HgCdTe2 (#156), (11-20) surface plane, film thickness 6.9 Å / r²SCAN / surface energy σ 0.2 J/m²
MgSc2Ir (P4/mmm), (110) surface, 13.2 Å film / GGA-PBEsol / surface energy σ 1.2 J/m²
AlAgPdHf (#216), (110) surface plane, film thickness 9.1 Å / MS-PBEl / surface energy σ 1.5 J/m²
MgPtCuIn (F-43m), (110) surface, 11.2 Å film / r²SCAN / surface energy σ 1.0 J/m²
Ca2WO5 (C2), (001) surface, 5.4 Å film / SevenNet-0 (machine-learned potential) / surface energy σ 0.6 J/m²
Ni2CoTe2 (#72), (110) surface plane, film thickness 10.3 Å / DFT-LDA (remark: doubtful: it includes the strain energy of another functional's geometry) / surface energy σ 1.3 J/m²
NaKRbSb (#216), (110) surface plane, film thickness 5.8 Å / MS2 (remark: doubtful: it includes the strain energy of another functional's geometry) / surface energy σ 0.2 J/m²
SrBaGe3 (#63), (100) surface plane, film thickness 9.7 Å / r²SCAN / surface energy σ 0.8 J/m²